Computed values

Compound & Case & Functional & Remark & Activation barrier from the separately adsorbed reactants [eV] \\
\hline
reaction Ir(hfac)(CO)2* + O* → Ir(CF3C(O)CC(CF3)O)(CO)2* + OH* on Ir(211) precovered with 5.5 O per nm² & 1.82 nm² cell, hfac: hexafluoroacetylacetonate & RPBE//rev-vdW-DF2 & the layer rearranges into a higher form than its reference, and a lower one may exist; the search may have missed a lower arrangement of the layer & 0.75 \\